clean (100) surface of copper, surface Cu atom (bonded to 8 Cu, and to O of the adsorbate; 0.1 Å above the adsorbate-free surface's top heavy atom) beside intact adsorbed acetic acid, θ = 0.99 nm⁻²; r2SCAN on r2SCAN+rVV10 geometries; ground-state QTAIM charge of Cu 0.19 e; Bader charge on Cu in the core-hole state, including the charge of the hole 0.67 e